First-principles data

Task: estimate the optB88-vdW result for a (0001)-oriented surface of beta-Si3N4 (5.9 Å slab).
Answer: conduction band minimum below the vacuum level 4.15 eV
When Si3N4 (amorphous) is measured, the electron affinity is 2.1 eV.

Task: estimate the DFT (PBEsol) result for a (11-20)-oriented surface of 2H-ZnSe (6.0 Å slab).
Answer: conduction band minimum below the vacuum level 3.60 eV
Measurements on ZnSe (F-43m) find an electron affinity of 4.09 eV (approximate value).